DFT results

GaScO3 in R3 was studied in PBEsol, where its lattice constant a equals 5.239 Å, its lattice constant c equals 13.90 Å, its density equals 4.905 g/cm³ and its mean distance to the nearest neighbour equals 1.977 Å.
Within PBE, Ba3ZrSn2O9 in P-3m1 is found to have a lowest optical phonon at the zone centre (negative if imaginary) of 89.27 cm⁻¹.